First-principles data

| compound | space group | case | method | remark | result |
|---|---|---|---|---|---|
| Pd6BiO8 | Fm-3m | neutral Pd vacancy, 30-atom cell, from the pure elements | hybrid DFT (HSE06) | doubtful: it includes the strain energy of another functional's geometry | ΔEf 1.76 eV |
| ordered In₀.₂Al₀.₈As₀.₂Sb₀.₈ | R3m | (112̄0) slab, film 4.3 angstroms in thickness | r²SCAN+D3(BJ)-ATM | - | electron affinity 3.63 eV |
| K₂MoO₂S₂ | C2/c | - | r²SCAN+rVV10 | - | volume 22.4 Å³/atom |
| InAu₂Sb | P6̄m2 | - | DFT (PBEsol) | - | heat of formation -0.17 eV/atom |